Hf5Se7Te3 (P3m1), Sn substituting for Hf (site 5 of 5), 1-in-15 replacement by PBEsol (remark: doubtful: it includes the strain energy of another functional's geometry) → substitution energy 3.05 eV
Y2Sc3InN6 (C2), C substituting for N (site 1 of 3), 1-in-18 replacement by r2SCAN → substitution energy 3.92 eV